DFT results

Within r2SCAN on r2SCAN+rVV10 geometries, intact adsorbed Br2 on Ir(111) with one fcc-bound O atom per four top-layer Ir atoms (2×2 periodicity) (coverage 0.98 × 10¹⁴ cm⁻²) (remark: at best metastable, as a reacted form is lower) is found to have a work function with the adsorbate of 6.02 eV.

Reacted H2S (split into S (on Mo) and 2 × H (on Mo)) on pristine molybdenum (110) substrate (coverage 0.89 × 10¹⁴ cm⁻²) was studied in r2SCAN on r2SCAN+rVV10 geometries (remark: other products may be lower), where its work function with the adsorbate equals 4.69 eV.

Intact adsorbed CF on bare RuAl(110) (coverage 1.00 per nm²) was studied in r2SCAN on r2SCAN+rVV10 geometries (remark: at best metastable, as a reacted form is lower), where its work function with the adsorbate equals 4.89 eV.

Within r2SCAN on r2SCAN+rVV10 geometries, intact adsorbed Ta(NMe2)5 on pristine ruthenium (0001) substrate (coverage 0.99 × 10¹⁴ cm⁻²) (remark: at best metastable, as a reacted form is lower) is found to have a work function with the adsorbate of 3.25 eV.

Intact adsorbed HBr on bare TiSi₂ (001) substrate (C54 phase) (coverage 0.64 × 10¹⁴ cm⁻²) was studied in r2SCAN on r2SCAN+rVV10 geometries (remark: the thin slab distorts; the surface is metastable, as it has a lower form; at best metastable, as a reacted form is lower), where its work function with the adsorbate equals 3.52 eV.

Reacted ZnEt2 (split into C2H5Zn (on Co and Si) and C2H5 (on Si)) on uncovered (111) face of CoSi₂ with a terminal silicon–cobalt–silicon trilayer (coverage 0.91 × 10¹⁴ cm⁻²) was studied in r2SCAN on r2SCAN+rVV10 geometries (remark: other products may be lower), where its work function with the adsorbate equals 4.96 eV.

The adsorbed product of the step O-H* + HfCl4 → O-HfCl3* + HCl on fully oxygen-covered TiN(111), with the O adatoms extending the N sublattice and a third of them carrying H (coverage 1.08 × 10¹⁴ cm⁻²) was studied in r2SCAN on r2SCAN+rVV10 geometries (remark: an idealized termination; the product may have lower forms), where its work function with the adsorbate equals 5.54 eV.

Within r2SCAN on r2SCAN+rVV10 geometries, reacted Zr(NMe2)4 (split into C8H23N4Zr (on W) and H (on W)) on pristine tungsten (110) substrate (coverage 0.88 × 10¹⁴ cm⁻²) (remark: other products may be lower) is found to have a work function with the adsorbate of 3.17 eV.

Within r2SCAN on r2SCAN+rVV10 geometries, intact adsorbed NH3 on pristine copper (111) substrate (coverage 1.14 × 10¹⁴ cm⁻²) is found to have a work function with the adsorbate of 3.84 eV.

Intact adsorbed SiMe3(OMe) on clean (110)-oriented NiAl surface (coverage 1.08 × 10¹⁴ cm⁻²) was studied in r2SCAN on r2SCAN+rVV10 geometries, where its work function with the adsorbate equals 3.47 eV.

Within r2SCAN on r2SCAN+rVV10 geometries, reacted PH3 (split into HP (on Rh) and 2 × H (on Rh)) on bare Rh(111) (coverage 1.01 per nm²) (remark: other products may be lower) is found to have a work function with the adsorbate of 4.86 eV.